First-principles data

formula; symmetry; system; method; remark; result
VCrMnSi; F-43m; -; DFT-PBEsol; -; elastic Debye temperature θD 604.9 K
Ca2ZnO3; Immm; -; r2SCAN+D3(BJ)-ATM; doubtful; hole conductivity effective mass (directional harmonic mean) 1.385 m0
AcZnPO; P4/nmm; -; r2SCAN+D3(BJ); doubtful: it includes the strain energy of another functional's geometry; ΔEf -2.1 eV per atom
Y2VIr3; R-3m; neutral vanadium vacancy (Vac_V), 24-atom supercell; DFT (r2SCAN); -; "average outward displacement of the defect's nearest neighbors 0.033 angstrom; largest displacement of a host atom 0.095 angstrom"
AgCuIn2Se4(100); I-42m; 8.9-Å-thick slab; HLE16; -; E_vac − E_VBM 6.8 eV
VW5Mo6(001); Immm; 6.6-Å-thick slab; r2SCAN+SOC; -; DOS within ~0.2 eV of EF 0.829 states/eV per atom
In8P5As3; P3m1; neutral In vacancy (V_In) (site 6 of 8), 48-atom simulation cell, with respect to the elemental phases; MACE-MPA-0 (machine-learned potential); -; defect formation energy 3.2 eV
CaPtAl3; Fmm2; -; hybrid DFT (HSE06); -; "DOS within ~0.4 eV of EF 0.367 states/eV per atom; shear modulus (VRH average) 34.65 GPa; VRH-averaged elastic modulus E 91.32 GPa; Poisson's ratio (Voigt–Reuss–Hill average) 0.318; polycrystalline longitudinal sound velocity 4.934 km/s; transverse sound velocity vt of the polycrystalline aggregate 2.550 km/s"